Calculated properties

amorphous ternary oxide containing indium and gallium in a mole ratio of 1 to 5, Ga atom (bonded to 4 O; to 5 O without the defect; 3.34 Å from the defect) at interstitial H (charge -1; as a hydroxyl; nearest metals Ga at 2.3 Å, Ga at 2.6 Å, In at 2.7 Å, Ga at 2.8 Å and Ga at 3.1 Å) by r²SCAN (remark: such values missed their lab check; a learned potential made the glass; metals trap two of the electrons, and in HSE06 such forms are almost never as stable as charge +1) => quadrupole coupling C_Q of ⁷¹Ga 26.2 MHz, field-gradient asymmetry η 0.55
amorphous ternary oxide containing gallium and zinc in a mole ratio of 5 to 1, Ga atom (with a share of the trapped electrons; neighbours O at 1.84, 1.91 and 1.97 Å; nearest metal Ga at 2.48 Å; 2.69 Å from the defect) at interstitial H (charge -1; as a hydroxyl; nearest metals Ga at 2.4 Å, Ga at 2.5 Å, Ga at 2.5 Å, Ga at 2.7 Å and Ga at 2.9 Å) by LAK on r2SCAN geometries (remark: such values missed their lab check; a learned potential made the glass; metals trap two of the electrons; includes a lasting rearrangement of the glass) => quadrupole coupling C_Q of ⁷¹Ga -22.9 MHz, field-gradient asymmetry η 0.29